Calculated properties

formula  case  functional  remark  enthalpy change from the free reactants at 298 K [kJ/mol]
pre-reactive complex for gas-phase ligand exchange between WOF4 and AlH3 to form WH(O)F3 and AlH2F  singlet state  r2SCAN-D4//ωB97X-D3(BJ)  not checked against measurements  -101.1
reactant complex of the gas-phase reaction Ru(EtCp)(dmpd) + C6H5OH → Ru(OC6H5)(dmpd) + EtCpH  singlet; second reactant: a molecular model of a phenolic hydroxyl; surface modeled: an oxidised carbon mask, or a resist; EtCpH: 1-ethylcyclopentadiene, dmpd: 2,4-dimethylpentadienyl  ωB97M-V//ωB97X-D3(BJ)  not checked against measurements  -40.2
reactant complex of the gas-phase oxidative addition Rh(C2H4)Cp + HI → RhH(C2H4)CpI  singlet state  PBE0-D3(BJ)//ωB97X-D3(BJ)  not checked against measurements  -77.5
intermediate in the insertion channel leading to MoO(SiCl3)Cl2 in the gas-phase MoOCl3 + SiCl2 reaction  doublet, with both the old and the new bonds  PBE0-D3(BJ)//ωB97X-D3(BJ)  not checked against measurements  -140.0